TiGe₂O₆ in C222 by PBE (remark: doubtful: the cell and its end members may not have kept one structure) -> E_mix (ref. TiO₂ and GeO₂, both P6222) -19.96 meV/atom